w-AlN:Ga with Ga at 8.33% of cation sites, stress-free, single Al₄₄Ga₄N₄₈ special quasirandom structure, collective polarization reversal through the hexagonal-BN-like intermediate
functional: r2SCAN
Ps along c (ΔP/2): 135.0 μC/cm²

wurtzite AlN with B on 2.08% of the cation sites, stress-free, one quasi-random Al47BN48 cell, uniform polarization reversal through the layered hexagonal structure
functional: r2SCAN
Ps along c (ΔP/2): 135.8 μC/cm²

wurtzite GaN with Gd on 8.33% of the cation sites, (0001) film at +1% biaxial strain, one quasi-random Ga44Gd4N48 cell, uniform polarization reversal through the layered hexagonal structure
functional: PBEsol
Ps along c (ΔP/2): 122.8 μC/cm²

w-AlN:Sc with Sc at 27.1% of cation sites, (0001) epitaxial film, biaxial strain of +1%, alloy modelled by one Al₃₅Sc₁₃N₄₈ SQS, spatially uniform P reversal passing through hexagonal BN-like layers
functional: LDA
Ps along c (ΔP/2): 108.2 μC/cm²

wurtzite AlN with Sc on 41.7% of the cation sites, stress-free, one quasi-random Al28Sc20N48 cell, uniform polarization reversal through the layered hexagonal structure
functional: r2SCAN+rVV10
Ps along c (ΔP/2): 102.5 μC/cm²
average anion displacement relative to the cations: 0.990 Å
path-averaged effective charge of an anion: -3.05 e

w-GaN:B with B at 4.17% of cation sites, stress-free, single Ga₄₆B₂N₄₈ special quasirandom structure, collective polarization reversal through the hexagonal-BN-like intermediate
functional: PBEsol
Ps along c (ΔP/2): 136.1 μC/cm²

wurtzite AlN with Sc on 8.33% of the cation sites, (0001) film at +2% biaxial strain, one quasi-random Al44Sc4N48 cell, uniform polarization reversal through the layered hexagonal structure
functional: PBEsol
Ps along c (ΔP/2): 117.3 μC/cm²

wurtzite GaN, (0001) film at 0% biaxial strain, uniform polarization reversal through the layered hexagonal structure
functional: r2SCAN+rVV10
Ps along c (ΔP/2): 134.2 μC/cm²
average anion displacement relative to the cations: 1.276 Å
path-averaged effective charge of an anion: -2.97 e